ramsdellite TiO2 in Pnma by LDA -> onset of strong absorption (10 per μm) 2.967 eV, reflectance at 589 nm 23.87 %, refractive index at 589 nm 2.910, extinction coefficient at 589 nm 0.000, refractive index at 193 nm 2.203, extinction coefficient at 193 nm 0.970; vs measured: TiO2 (phase not stated): refractive index 2.7 (at 632 nm, 298 K)
cubic RhPS in P2_13, cubic by BEEF-vdW -> onset of strong absorption (10 per μm) 1.742 eV, reflectance at 589 nm 53.63 %, refractive index at 589 nm 5.360, extinction coefficient at 589 nm 2.405, refractive index at 193 nm 1.493, extinction coefficient at 193 nm 2.043
Sn3GeO6 in R3 by rev-vdW-DF2 -> onset of strong absorption (10 per μm) 2.907 eV, reflectance at 589 nm 17.52 %, refractive index at 589 nm 2.440, extinction coefficient at 589 nm 0.000, refractive index at 193 nm 2.011, extinction coefficient at 193 nm 1.014
SrBi2O6 in P-31m by mBJ -> onset of strong absorption (10 per μm) 3.467 eV, reflectance at 589 nm 11.06 %, refractive index at 589 nm 1.996, extinction coefficient at 589 nm 0.000, refractive index at 193 nm 1.958, extinction coefficient at 193 nm 0.632
monoclinic Zn2SnSeS3 in Cm, monoclinic by HSEsol -> onset of strong absorption (10 per μm) 3.194 eV, reflectance at 589 nm 21.20 %, refractive index at 589 nm 2.704, extinction coefficient at 589 nm 0.081, refractive index at 193 nm 2.646, extinction coefficient at 193 nm 1.951
Ba3P2S8 in P-3m1 by LDA -> onset of strong absorption (10 per μm) 3.191 eV, reflectance at 589 nm 20.98 %, refractive index at 589 nm 2.690, extinction coefficient at 589 nm 0.001, refractive index at 193 nm 2.168, extinction coefficient at 193 nm 1.542
monoclinic Mg4SnS3Te2 in Cm, monoclinic by r2SCAN -> onset of strong absorption (10 per μm) 2.247 eV, reflectance at 589 nm 33.56 %, refractive index at 589 nm 3.750, extinction coefficient at 589 nm 0.124, refractive index at 193 nm 2.105, extinction coefficient at 193 nm 2.195
tetragonal K2TeCl4I2 in I4/mmm, tetragonal by HSE06 -> onset of strong absorption (10 per μm) 2.777 eV, reflectance at 589 nm 16.79 %, refractive index at 589 nm 2.389, extinction coefficient at 589 nm 0.000, refractive index at 193 nm 1.715, extinction coefficient at 193 nm 0.845